Simulation summary

According to DFT (r2SCAN), a lithium substitutional on hafnium (Li_Hf) in monoclinic HfO2 (charge -1, atom: Hf with 6 O at 2.04 to 2.20 Å, 3.7 Å from the defect) has a net Bader charge on Hf in the ground state of 2.61 e and a shift in the QTAIM atomic charge of Hf from its value in the defect-free crystal of -0.04 e.